DFT results

## individual Ni atom on the (111) surface of Ir
r²SCAN+rVV10 results
remark: functionals disagree on its spin
distance to the nearest Ir atom (at the easiest hop's saddle): 2.36 Å
height above the clean surface's outermost atom (at the easiest hop's saddle): 1.90 Å
Bader charge (at the easiest hop's saddle): 0.36 e
magnitude of its Hirshfeld spin moment (at the easiest hop's saddle): 0.99 μB